* hexagonal Ta₃AlC₂(0001)/rhombohedral CaCN₂(112̄0) interface, fit 2: r²SCAN+rVV10 shortest distance across 2.08 Å, interface dipole 2.77 eV
* hexagonal ZnO(112̄0)/hexagonal perovskite Ba₅Nb₄O₁₅(0001) junction: r²SCAN+rVV10 with HSE06 band edges valence offset (film less substrate) 0.973 eV, conduction offset (film less substrate) -0.606 eV
* Ca-terminated CaZrO₃(010) (orthorhombic perovskite structure)/Nb(110) interface: r²SCAN+rVV10 with HSE06 band edges electron barrier 1.07 eV
* hexagonal InN(0001)B with a tetragonal Nb₄N₅(100) overlayer, fit 2: r²SCAN+rVV10 with HSE06 band edges (remark: this method failed a lab check: a barrier's change between two metals on one substrate) electron barrier -0.856 eV, hole barrier 1.54 eV
* cubic Laves phase NdPt₂(111)/trigonal CaZn₂As₂(0001) interface: r²SCAN+rVV10 (remark: this method failed a lab check: work of separation) work of separation 2.05 J/m²
* face-centered cubic Pt(111)/cubic Nb₃Ge(110) interface, fit 2: r²SCAN+rVV10 work of separation 6.17 J/m², shortest distance across 2.55 Å, contact potential 2.09 eV
* Fm-3m LaBi(100) on R-3 Y6WO12(11-20): r²SCAN+rVV10 with HSE06 band edges (remark: this method failed a lab check: a barrier's change between two metals on one substrate) electron barrier 0.561 eV, hole barrier 3.86 eV
* YOBr/HfSeS van der Waals heterostructure: r²SCAN+rVV10 binding energy 11.6 meV/Å², spacing 3.41 Å, interface dipole -0.0675 eV
* wurtzite-derived ZnSiN₂: HSE06 hybrid DFT calculated band gap 4.85 eV
* orthorhombic MoO₃(100)/tetragonal PbTiO₃(210) interface: r²SCAN+rVV10 work of separation 0.570 J/m², shortest distance across 2.05 Å, interface dipole 0.752 eV
* bct In(101)/trigonal Ti₂O(011̄1) interface, fit 2: r²SCAN+rVV10 work of separation 1.97 J/m², shortest distance across 2.78 Å, contact potential 0.436 eV
* P213 RhSi(111) on I41/amd HfSiO4(100): r²SCAN+rVV10 shortest distance across 1.69 Å, interface dipole 0.00982 eV
* interface between Ti₃Ir and a-ZrO₂: r²SCAN with HSE06 band edges (remark: a learned potential made the glass; doubtful) hole barrier 4.20 eV
* tetragonal BiOCl(001)/orthorhombic PtF₄(010) junction: r²SCAN+rVV10 with HSE06 band edges valence offset (film less substrate) 2.03 eV, conduction offset (film less substrate) 2.09 eV
* CaAgSi2 in P21/m: r2SCAN meta-GGA energy of formation -0.33 eV/atom
* P63/mmc BN(0001) on P-3m1 SrZn2As2(0001): r²SCAN+rVV10 work of separation 0.419 J/m², shortest distance across 2.92 Å, interface dipole -0.865 eV